r2SCAN+U gives NiErO3 in P21/c, No. 14 (remark: 4f moments left out) a highest magnetic moment on any atom of 1.48 μB, a magnetic polarization J of 0.22 T and a min(E_non-FM) − E_FM of 26 meV per magnetic atom.
r2SCAN+U gives CoTlAsO4 in P21, No. 4 (remark: the magnetic order is undecided) a highest magnetic moment on any atom of 2.52 μB, a magnetic polarization J of 0.00 T and a min(E_non-FM) − E_FM of -1 meV per magnetic atom.